| compound | space group | case | functional | result |
|---|---|---|---|---|
| Nb<sub>2</sub>TaN<sub>3</sub> | Immm, orthorhombic | pressurized to 2 GPa | DFT-r2SCAN | distance from tantalum to the furthest atom in its first coordination sphere 2.197 Å; relative change in volume ΔV/V<sub>0</sub> -0.651 % |
| CdSnTe<sub>2</sub> | R-3m, rhombohedral | - | DFT-PBEsol | V/N 28.9 Å³ per atom |